Calculated properties

Cd2 Se1 Te3 Zn2 (space group Pmm2)
functional: Stillinger-Weber (force field)
shear modulus (Hill average): 22.65 GPa
Young's modulus (Hill average): 59.32 GPa
highest zone-centre vibration of the computed cell: 294.4 cm⁻¹
energy relative to the Fmm2 order: 4.015 meV/atom
Poisson's ratio (Hill average): 0.309
longitudinal speed of sound in a polycrystal: 3.774 km/s

magnesium hexafluorozirconate (space group P4/mmm), ordered P4/mmm structure with 33% unlike-atom pairs
functional: PBEsol
volume: 16.8 Å³/atom